Computed values

| Formula | Symmetry | System | Theory | Remark | Result |
|---|---|---|---|---|---|
| L12 AgPt₃ | Pm-3m | +2.25% uniaxial strain along [111], other dimensions held | r2SCAN | doubtful | elastic strain energy 7.627 meV/atom |
| KNaBeGeCl6 | R3 | -1% biaxial strain in the (0001) plane | PBEsol | - | elastic strain energy 0.538 meV/atom; average in-plane stress (σxx + σyy)/2 (tensile > 0) -0.213 GPa; harmonic average of the effective mass of holes over crystal directions 3.596 m_0 |